Calculations on NaCa$_{3}$IrO$_{6}$ (R$\bar{3}$c) (gap: own, wavelength: 317, period: 100, width: 30, height: 150) with r2SCAN with the gap of VASP's r2SCAN, with independent particles yield a thin-film refractive index (n) at λ = 317 nm of 1.97 and an imaginary refractive index k of the film at 317 nm of 0.17.